HSE06 gives the trigonal Cd1 Se2 Te2 Zn3 (11-20) surface (P3m1, no. 156) (6.3 Å slab) a mean distance to the nearest neighbour of 2.500 Å, a distance between the film's outermost nuclei of 5.048 Å and a shortest distance between two atoms of 2.389 Å.
r2SCAN predicts that the tetragonal Au3 Ba1 Si1 (100) surface (I4mm, no. 107) (9.3 Å slab) has a mean distance to the nearest neighbour of 2.628 Å, a distance between the film's outermost nuclei of 7.518 Å and a shortest distance between two atoms of 2.414 Å.
r2SCAN gives the monoclinic Ir1 Mg1 P1 (010) surface (P2_1/c, no. 14) (10.3 Å slab) a mean distance to the nearest neighbour of 2.416 Å, a distance between the film's outermost nuclei of 8.994 Å and a shortest distance between two atoms of 2.245 Å.
r2SCAN+D3(BJ) predicts that a sheet of WReTe4 (P-1) (2 layers) has a mean distance to the nearest neighbour of 2.692 Å, a height between the outermost atoms of 11.34 Å and a mean spacing of the layers of 7.102 Å.
r2SCAN predicts that the monoclinic Ga2 Ni4 Sr1 Y2 (010) surface (C2/m, no. 12) (6.1 Å slab) has a mean distance to the nearest neighbour of 2.500 Å, a distance between the film's outermost nuclei of 4.920 Å and a shortest distance between two atoms of 2.298 Å.
r2SCAN predicts that the (100) surface of Sr2GaNbO6 (I4/m) (8.3 Å film) has a mean distance to the nearest neighbour of 2.024 Å, a distance between the film's outermost nuclei of 7.684 Å and a shortest distance between two atoms of 1.818 Å.
r2SCAN predicts that the orthorhombic Mg2 Pt1 Sr1 (001) surface (Cmcm, no. 63) (12.2 Å slab) has a mean distance to the nearest neighbour of 2.828 Å, a distance between the film's outermost nuclei of 11.03 Å and a shortest distance between two atoms of 2.690 Å.
HSE06 gives the monoclinic Ag2 Cd1 Se1 Si1 Te3 (010) surface (Cm, no. 8) (13.1 Å slab) a mean distance to the nearest neighbour of 2.534 Å, a distance between the film's outermost nuclei of 13.14 Å and a shortest distance between two atoms of 2.311 Å.
r2SCAN predicts that the tetragonal Ag3 Cu4 (100) surface (I4/mmm, no. 139) (5.7 Å slab) has a mean distance to the nearest neighbour of 2.535 Å and a shortest distance between two atoms of 2.384 Å.
r2SCAN predicts that the monoclinic Au1 In1 Ni1 Sn1 (010) surface (C2/m, no. 12) (8.3 Å slab) has a mean distance to the nearest neighbour of 2.567 Å, a distance between the film's outermost nuclei of 6.235 Å and a shortest distance between two atoms of 2.511 Å.
r2SCAN predicts that the tetragonal N5 Nb3 Ti2 (110) surface (I4/mmm, no. 139) (8.6 Å slab) has a mean distance to the nearest neighbour of 2.112 Å, a distance between the film's outermost nuclei of 6.955 Å and a shortest distance between two atoms of 1.997 Å.
r2SCAN predicts that the trigonal La3 S1 Sb2 (10-10) surface (P-3m1, no. 164) (11.5 Å slab) has a mean distance to the nearest neighbour of 3.005 Å, a distance between the film's outermost nuclei of 10.51 Å and a shortest distance between two atoms of 2.773 Å.
r2SCAN gives the tetragonal Nb2 Ta1 (001) surface (I4/mmm, no. 139) (9.8 Å slab) a mean distance to the nearest neighbour of 2.795 Å, a distance between the film's outermost nuclei of 7.967 Å and a shortest distance between two atoms of 2.767 Å.
PBEsol gives a (110) film of Sc2RuSn (about 9 Å thick (on the ordered crystal's own axes), with Ni for the outermost Ru) a mean distance to the nearest neighbour of 2.710 Å, a height between the outermost atoms of 6.964 Å and a distance from a replaced site to the nearest atom of the rest of the film of 2.485 Å.
r2SCAN predicts that the tetragonal Ag1 Pd5 (110) surface (P4/mmm, no. 123) (11.7 Å slab) has a mean distance to the nearest neighbour of 2.744 Å, a distance between the film's outermost nuclei of 10.03 Å and a shortest distance between two atoms of 2.720 Å.
r2SCAN gives the monoclinic Hf3 N6 Ta1 Ti2 (010) surface (C2/m, no. 12) (9.3 Å slab) a mean distance to the nearest neighbour of 2.110 Å, a distance between the film's outermost nuclei of 7.706 Å and a shortest distance between two atoms of 2.024 Å.
PBEsol predicts that the tetragonal Al3 Co2 Zn1 (101) surface (P4/mmm, no. 123) (5.5 Å slab) has a mean distance to the nearest neighbour of 2.393 Å, a distance between the film's outermost nuclei of 4.757 Å and a shortest distance between two atoms of 2.353 Å.
PBEsol predicts that the delafossite YCuO2 (10-10) surface (R-3m, no. 166) (4.1 Å slab) has a mean distance to the nearest neighbour of 1.847 Å, a distance between the film's outermost nuclei of 2.821 Å and a shortest distance between two atoms of 1.716 Å.
PBEsol gives the tetragonal Co2 Mg1 Nb1 (110) surface (P4/mmm, no. 123) (4.3 Å slab) a mean distance to the nearest neighbour of 2.412 Å, a distance between the film's outermost nuclei of 2.420 Å and a shortest distance between two atoms of 2.331 Å.
HSE06 gives the tetragonal I1 N3 Rb2 (100) surface (P4/mbm, no. 127) (9.3 Å slab) a mean distance to the nearest neighbour of 2.216 Å, a distance between the film's outermost nuclei of 7.589 Å and a shortest distance between two atoms of 1.161 Å.
r2SCAN gives the rhombohedral Ga4 La1 Ni1 Ru2 (10-10) surface (R-3m, no. 166) (6.0 Å slab) a mean distance to the nearest neighbour of 2.502 Å, a distance between the film's outermost nuclei of 5.019 Å and a shortest distance between two atoms of 2.361 Å.
PBEsol predicts that the monoclinic Fe5 Ni7 (100) surface (C2/m, no. 12) (15.8 Å slab) has a mean distance to the nearest neighbour of 2.434 Å, a distance between the film's outermost nuclei of 14.01 Å and a shortest distance between two atoms of 2.415 Å.
r2SCAN predicts that the (100) surface of LaRuCoB2 (I-4m2) (5.6 Å film) has a mean distance to the nearest neighbour of 2.192 Å, a distance between the film's outermost nuclei of 4.100 Å and a shortest distance between two atoms of 1.911 Å.
r2SCAN predicts that the tetragonal Al1 Ba1 Ga1 (100) surface (P4/nmm, no. 129) (11.1 Å slab) has a mean distance to the nearest neighbour of 2.913 Å, a distance between the film's outermost nuclei of 9.428 Å and a shortest distance between two atoms of 2.676 Å.